{"compound": "a-InGaZnO4 at a low density of 5.24 g/cm³", "system": "O atom (neighbours Zn at 1.93 Å (which has 4 O), In at 2.10 Å (6 O), Zn at 2.11 Å (5 O), In at 2.16 Å (5 O)), defect-free, quenched sample 2, 1 eV broadening, energy scale calibrated to ZnO's measured peak", "method": "r²SCAN with a full core hole", "remark": "not checked against measurements; a learned potential made the glass", "σ_peak (O K-edge absorption, 1st of 3 peaks) [Mb]": 0.99, "X-ray absorption cross-section σ at the 2nd of 3 O K-edge peaks [Mb]": 0.89, "oxygen K-edge X-ray absorption cross section at peak 3 of 3 [Mb]": 0.72}
{"compound": "amorphous Ga2O3", "system": "O atom (neighbours Ga at 1.89 Å (which has 5 O), Ga at 1.90 Å (4 O), Ga at 1.93 Å (4 O); 3.84 Å from the defect) at an O vacancy (charge +2; the missing O was bonded to 3 Ga; nearest metals Ga at 1.7 Å, Ga at 2.0 Å, Ga at 2.0 Å, Ga at 3.0 Å and Ga at 3.5 Å), 1 eV broadening, energy scale calibrated to ZnO's measured peak", "method": "LAK with a full core hole on r²SCAN geometries", "remark": "not checked against measurements; a learned potential made the glass; includes a lasting rearrangement of the glass", "σ_peak (O K-edge absorption, 1st of 3 peaks) [Mb]": 1.36, "X-ray absorption cross-section σ at the 2nd of 3 O K-edge peaks [Mb]": 0.77, "oxygen K-edge X-ray absorption cross section at peak 3 of 3 [Mb]": 0.42}
{"compound": "amorphous In-Ga oxide (In:Ga = 1:1)", "system": "O atom (neighbours Ga at 1.88 Å (which has 3 O), In at 2.12 Å (6 O), In at 2.17 Å (6 O); 3.1 Å from the defect) at an O vacancy (charge 0; the missing O was bonded to 1 In and 2 Ga; nearest metals Ga at 1.5 Å, Ga at 1.6 Å, In at 2.3 Å, In at 3.5 Å and Ga at 3.6 Å), 1 eV broadening, energy scale calibrated to ZnO's measured peak", "method": "LAK with a full core hole on r²SCAN geometries", "remark": "not checked against measurements; a learned potential made the glass; includes a lasting rearrangement of the glass", "σ_peak (O K-edge absorption, 1st of 2 peaks) [Mb]": 0.99, "X-ray absorption cross-section σ at the 2nd of 2 O K-edge peaks [Mb]": 0.62}